First-principles data

* Hf3ZrSi2Te2 (space group No. 156): DFT (PBEsol) lowest q = 0 optical phonon frequency ν_opt (minus sign if imaginary) 75.96 cm-1
* TaMoMn (space group No. 74): SevenNet-l3i5 (machine-learned potential) lowest q = 0 optical phonon frequency ν_opt (minus sign if imaginary) 83.67 cm-1
* Sc2Rh4SnGe (space group No. 129): hybrid DFT (HSE06) lowest q = 0 optical phonon frequency ν_opt (minus sign if imaginary) 67.52 cm-1
* Cu2CoAl4 (space group No. 123): hybrid DFT (HSE06) lowest q = 0 optical phonon frequency ν_opt (minus sign if imaginary) 139.9 cm-1